{"compound": "CaB2C6", "space_group": "Amm2", "method": "r2SCAN meta-GGA", "net moment [μB per atom]": 0.00}
{"compound": "Cu3FeSnS5", "space_group": "Cm", "method": "r2SCAN meta-GGA", "density [g/cm³]": 4.54, "energy above competing phases [meV/atom]": 38, "cohesive energy [eV/atom]": 3.88}
{"compound": "Cl6 Cs1 Ta1", "space_group": "P6_3mc, No. 186", "method": "HSEsol", "volume [Å³ per atom]": 34.6}
{"compound": "Cl4 Fe1 Na3 O1", "space_group": "P2_1/m, No. 11", "method": "r2SCAN+U", "volume [Å³ per atom]": 22.4}